Q: What does r2SCAN give for the (010) surface of TeO2 [Ima2] (ending in O over TeO2, from the bulk band edges)?
A: The IP is 7.13 eV.

Q: What does r2SCAN give for the (100) surface of Sc3P [Pnma] (ending in P over 2 Sc)?
A: The workfunction is 3.10 eV.